wurtzite zinc oxide, cobalt-on-zinc substitution (Co_Zn), charge +1, spin 2, about Cs symmetry, nucleus: Zn with 4 O at 1.96 to 2.02 Å, 3.24 Å from the atom with the most spin by r2SCAN on HSE06 geometries → eQV_zz/h (⁶⁷Zn) 11.0 MHz, atomic spin population (Voronoi partitioning) 0.009 electrons